DFT results

According to DFT (PBEsol), Ag3LaZr2 [P4/mmm, No. 123] has a lowest q = 0 optical phonon frequency ν_opt (minus sign if imaginary) of 63.23 cm-1.
According to MACE-MPA-0 (machine-learned potential), BaCa5O6 [C2/m, No. 12] has a lowest q = 0 optical phonon frequency ν_opt (minus sign if imaginary) of 104.1 cm-1.